- (101) surface of α-cristobalite SiO2 with 4.9 Q³ silanols per nm², reaction O-H* + GeCl4 → O-GeCl3* + HCl (first ligand exchange), 1.63 nm² cell: r2SCAN+rVV10 (remark: so low a frequency is only rough) lower bound on the transition state's imaginary frequency 76 cm-1
- (100)-(2×1) Si0.5Ge0.5 with one H on each dimer atom, etch step (*Ge)2(*SiH)Ge(OH) + H2O(g) + H2O(g) → (*Ge)2Ge(OH)2 + *SiH2 + H2O(g) (H2O breaking the Ge-Si dimer bond, with a second H2O as the proton's relay), 1.22 nm² cell: r2SCAN+rVV10 (remark: one random arrangement of the alloy; the saddle covers only part of the step) lower bound on the transition state's imaginary frequency 239 cm-1
- OH/H-terminated AlN(10-10) (one OH per surface Al, one H per surface N), etch step *Al + *OH + HBr(g) → *Al-Br + H2O(g) (HBr turning OH into H2O), 0.93 nm² cell: r2SCAN+rVV10 (remark: the saddle covers only a later part of the step; the surface is metastable, as it has a lower form; so low a frequency is only rough) lower bound on the transition state's imaginary frequency 122 cm-1
- monolayer WS2, etch step ClF3(g) → ClF2 (near the surface, with no covalent bond to it) + F (on 1 S), where the ClF2 is held as an anion (ClF3 breaking its Cl-F bond), 1.39 nm² cell: r2SCAN+rVV10 (remark: so low a frequency is only rough) lower bound on the transition state's imaginary frequency 169 cm-1
- Si(110), with one H on each top Si atom, etch step (*Si)(*SiH)2SiH + CF2(g) → (*SiH)2SiH-CF2-*Si (CF2 inserting into the Si-Si back bond), 1.25 nm² cell: r2SCAN+rVV10 (remark: so low a frequency is only rough) lower bound on the transition state's imaginary frequency 105 cm-1
- clean W(110), reaction C4H12NSi* + H2 → C4H13NSi + H* at a full inhibitor layer of bis(dimethylamino)dimethylsilane (bound by SiMe2(NMe2)2 → SiC4H12N* + C2H6N*; 1.3 per nm²), 1.48 nm² cell: r2SCAN+rVV10 (remark: the saddle covers only an earlier part of the step; the saddle may be that of another motion) lower bound on the transition state's imaginary frequency 180 cm-1, zero-point correction to the transition-state energy (relative to the separated reactants) 0.10 eV
- H-passivated Si0.75Ge0.25(001)-(2×1) strained to the Si lattice constant (−1.0%), reaction Si3H8(g) + H* → SiH3* + Si2H6(g) (exchange with a surface group; the molecule's Si atom gives one of its own H atoms to the leaving group, and takes the surface's) at a surface Si atom, 2.36 nm² cell: r2SCAN+rVV10 (remark: one random arrangement of the alloy) lower bound on the transition state's imaginary frequency 56 cm-1
- clean Co(0001), reaction AlMe2(OiPr) → C5H12AlO* + H* (by C-H scission; AlMe2(OiPr) = isopropoxodimethylaluminium), 0.84 nm² cell: r2SCAN+rVV10 lower bound on the transition state's imaginary frequency 866 cm-1
- amorphous Si2N2O with NH2, OH and NH surface densities of 1.7, 3.4 and 3.4 nm⁻², respectively, etch step (*NH)2(*O)SiF + HF(g) + H2O(g) → (*NH)2SiF2 + *OH + H2O(g) (HF breaking the Si-O back bond, with H2O as the proton's relay), at the Si that starts bonded to F at 1.59, O at 1.64, N at 1.69 and N at 1.71 Å, whose 1.64 Å bond breaks, 1.18 nm² cell: r2SCAN+rVV10 (remark: one patch of a glass that a learned potential made; one site of one small amorphous model; the surface is metastable, as it has a lower form) lower bound on the transition state's imaginary frequency 221 cm-1
- β-Si3N4(0001) (NH2: 6.0 nm⁻², NH: 6.0 nm⁻²), etch step (*N)2(*NH)Zr(NH2) + HF(g) → (*N)2(*NH)ZrF + NH3(g) (HF replacing NH2; Zr in place of the reacting Si atom; the site also has a dative bond to *NH), 1.50 nm² cell: r2SCAN+rVV10 (remark: the saddle covers only a later part of the step; the saddle may be that of another motion; so low a frequency is only rough) lower bound on the transition state's imaginary frequency 108 cm-1
- dimerized Ge(100)-(2×1) with one terminal Ge-H bond per dimer atom, etch step (*Ge)GeF3 + HF(g) + H2O(g) → *GeH + GeF4(g) + H2O(g) (HF breaking the last Ge-Ge back bond, with H2O as the proton's relay; once the site has reacted with 2 HF), 1.28 nm² cell: r2SCAN+rVV10 lower bound on the transition state's imaginary frequency 1050 cm-1
- TiN(111), with a full layer of O in the places of the next N, and H on one O in three, reaction O-H* + Ru(EtCp)(NC4H4) → O-Ru(EtCp)* + pyrrole (Ru(EtCp)(NC4H4) = (ethylcyclopentadienyl)(pyrrolyl)ruthenium), 0.93 nm² cell: r2SCAN+rVV10 (remark: an unconfirmed saddle) lower bound on the transition state's imaginary frequency 49 cm-1, zero-point correction to the transition-state energy (relative to the separated reactants) 0.02 eV
- clean Si(001)-2×1, with its top layer of As, reaction Sb (adatom) + As (top layer) → Sb (top layer) + As (adatom) (an adatom's exchange into the top layer), 2.36 nm² cell: r2SCAN+rVV10 lower bound on the transition state's imaginary frequency 81 cm-1
- clean Mo(110), reaction SiMe3(NEt2) → SiMe3* + NEt2* (SiMe3(NEt2) = (diethylamino)trimethylsilane), 1.12 nm² cell: r2SCAN+rVV10 lower bound on the transition state's imaginary frequency 79 cm-1
- Cu2O(100) with 5.6 bridging OH per nm² (a model of copper's native oxide), reaction O-H* + MoCp2H2 → O-MoH(C5H5)2* + H2 (MoCp2H2 = bis(cyclopentadienyl)dihydridomolybdenum), 1.43 nm² cell: r2SCAN+rVV10 (remark: an unconfirmed saddle) lower bound on the transition state's imaginary frequency 468 cm-1
- hydroxylated m-ZrO2(-111) with 4.5 bridging OH/nm², reaction Mo(PhEt)2 → Mo(PhEt)* + PhEt (Mo(PhEt)2 = bis(ethylbenzene)molybdenum), 1.33 nm² cell: r2SCAN+rVV10 lower bound on the transition state's imaginary frequency 40 cm-1, zero-point correction to the transition-state energy (relative to the separated reactants) -0.02 eV
- clean GaSb(110), reaction Sn (adatom) + Ga (top layer) → Sn (top layer) + Ga (adatom) (an adatom's exchange into the top layer), 1.58 nm² cell: r2SCAN+rVV10 lower bound on the transition state's imaginary frequency 64 cm-1
- bare GaN(10-10) slab, etch step PF3(g) → F (on 1 Ga) + PF2 (on 1 Ga and 1 N) (PF3 breaking its P-F bond), 0.99 nm² cell: r2SCAN+rVV10 (remark: the saddle covers only a later part of the step; so low a frequency is only rough) lower bound on the transition state's imaginary frequency 66 cm-1
- bare (001) face of TiSi2 in the C54 structure (Strukturbericht notation), reaction C3H9Si* + H2O → C3H10OSi + H* at a full inhibitor layer of (dimethylamino)trimethylsilane (bound by SiMe3(NMe2) → SiC3H9* + C2H6N*; 1.3 per nm²), 1.57 nm² cell: r2SCAN+rVV10 (remark: the slab has a lower form) lower bound on the transition state's imaginary frequency 1292 cm-1, zero-point correction to the transition-state energy (relative to the separated reactants) -0.07 eV
- amorphous InGaZnO4 with a surface OH concentration of 6.9 × 10¹⁴ cm⁻², etch step *Ga + *OH + HF(g) + NH3(g) → *Ga-F + H2O(g) + NH3(g) (HF turning OH into H2O, with NH3 as the proton's relay, with its F going to Ga), 1.16 nm² cell: r2SCAN+rVV10 (remark: one patch of a glass that a learned potential made; the saddle covers only a later part of the step; the surface is metastable, as it has a lower form) lower bound on the transition state's imaginary frequency 170 cm-1
- bare Cu(111), reaction MoO2Br2 → MoO2Br* + Br*, 0.88 nm² cell: r2SCAN+rVV10 (remark: a structure isn't fully relaxed; an unconfirmed saddle) lower bound on the transition state's imaginary frequency 21 cm-1